rev-vdW-DF2 predicts that GeSi4C4Sn [P3m1] (+1.5% biaxial strain in the (0001) plane) has a calculated bandgap energy of 0.00 eV.
r²SCAN gives NdMn2Si2 [I4/mmm] (+2% uniaxial strain along [001]) a calculated bandgap energy of 0.00 eV.
GW (G0W0 from LDA) gives wurtzite aluminium nitride [#186] (ε_biax = -1.6% in the (0001) plane) a calculated bandgap energy of 6.41 eV. Measurements on unstrained AlN (wurtzite, P63mc) find a band gap of 6.2 eV (298 K).
GFN1-xTB (tight binding) gives ordered CuCl0.8Br0.2 [#139] a calculated bandgap energy of 0.98 eV.
HSE06@PBE gives ordered K0.5Li0.5AuS [#38] a calculated bandgap energy of 2.74 eV.
GW (G0W0 from PBE) predicts that Ga6P5As [#25] has a calculated bandgap energy of 1.97 eV.
PBE0@PBE predicts that Cd2ZnS3 [#156] has a calculated bandgap energy of 2.85 eV.
r²SCAN predicts that LaNi2BiSi [#107] has a calculated bandgap energy of 0.00 eV.
GGA-PBEsol predicts that MgZn2Te3 [#186] (with the lattice vectors of CdZn2Te3) has a calculated bandgap energy of 1.30 eV.
MS2 gives Sn3Sb4 [#176] a calculated bandgap energy of 0.00 eV.
GGA-PBEsol gives Ta2IrAl [#47] (with the lattice vectors of Ta2CuAl) a calculated bandgap energy of 0.00 eV.
AM05 gives Au3Sn2Sb2 [#8] a calculated bandgap energy of 0.00 eV.